| Formula | Symmetry | System | Theory | Remark | Result |
|---|---|---|---|---|---|
| Na2TaBiO6 | P4/mmm | +2% strain along the [100] axis, no transverse cell relaxation | MACE-MPA-0 (machine-learned potential) | - | strain energy Es 4.873 meV atom⁻¹; axial stress under uniaxial loading (tensile positive) 5.485 GPa |
| Nb2AsP | Pc | +3% biaxial strain in the (001) plane, other dimensions held | MACE-MPA-0 (machine-learned potential) | - | strain energy Es 37.60 meV atom⁻¹; average of the two in-plane principal stresses (tension taken as positive) 10.91 GPa |
| BaSrHf2O6 | P4/mmm | ε_biax = +3% in the (001) plane | PBEsol | doubtful | strain energy Es 28.31 meV atom⁻¹ |
| AlN | - | two-dimensional (2D) nanosheet, isotropic in-plane strain of +1.6% | PBE | - | strain energy Es 12.95 meV atom⁻¹; avg. in-plane σ2D (tension > 0) 3.075 N/m |
| ZrGeTe4 | Cmc21 | +0.75% shear strain between [100] and [001] | r2SCAN+D3(BJ) | - | strain energy Es 0.114 meV atom⁻¹; τ_shear 0.165 GPa |
| TiNbAlC | P-6m2 | ε_biax = -1% in the (0001) plane | PET-MAD-S 1.6 (machine-learned potential) | - | strain energy Es 2.781 meV atom⁻¹; average of the two in-plane principal stresses (tension taken as positive) -3.233 GPa |
| MnCoNi2 | Pmmm | ε_biax = -2.4% in the (001) plane | MEAM (force field) | not the ground state | strain energy Es 13.41 meV atom⁻¹; average of the two in-plane principal stresses (tension taken as positive) -7.975 GPa |
| ε-InSe | - | ε_biax = -1.6% in the (0001) plane | PBE+D3(BJ) | - | strain energy Es 3.642 meV atom⁻¹; average of the two in-plane principal stresses (tension taken as positive) -1.269 GPa |
| SiGe | Pmna | ε_biax = -2% in the (001) plane | Tersoff (force field) | - | strain energy Es 8.157 meV atom⁻¹; average of the two in-plane principal stresses (tension taken as positive) -3.120 GPa |
| TaNbP2 | Imm2 | +4.5% uniaxial deformation along [010] | LDA | - | strain energy Es 23.15 meV atom⁻¹; axial stress under uniaxial loading (tensile positive) 10.97 GPa |
| Bi2SSeTe | R3m | +1% biaxial strain in the (0001) plane, other dimensions held | SevenNet-l3i5+D3(BJ) (machine-learned potential) | - | strain energy Es 1.786 meV atom⁻¹; average of the two in-plane principal stresses (tension taken as positive) 0.965 GPa |
| TiWSi4 | Amm2 | +2% strain along the [100] axis, no transverse cell relaxation | PET-MAD-S 1.6 (machine-learned potential) | - | strain energy Es 3.860 meV atom⁻¹; axial stress under uniaxial loading (tensile positive) 4.192 GPa |
| In4As3P | P-43m | +2.25% uniaxial deformation along [001] | GFN1-xTB (tight binding) | - | strain energy Es 1.331 meV atom⁻¹; axial stress under uniaxial loading (tensile positive) 0.721 GPa |
| In2Ga2NAs3 | Pm | ε_biax = -0.5% in the (100) plane | PBE | - | strain energy Es 0.471 meV atom⁻¹; average of the two in-plane principal stresses (tension taken as positive) -0.664 GPa |
| Ga5P3As2 | R3m | +1% uniaxial strain along [0001], other dimensions held | GFN1-xTB (tight binding) | - | strain energy Es 0.873 meV atom⁻¹; axial stress under uniaxial loading (tensile positive) 1.203 GPa |
| CoCuAl2 | P4/mmm | +3% uniaxial strain along [001], other dimensions held | MACE-MPA-0 (machine-learned potential) | - | strain energy Es 5.951 meV atom⁻¹; axial stress under uniaxial loading (tensile positive) 4.880 GPa |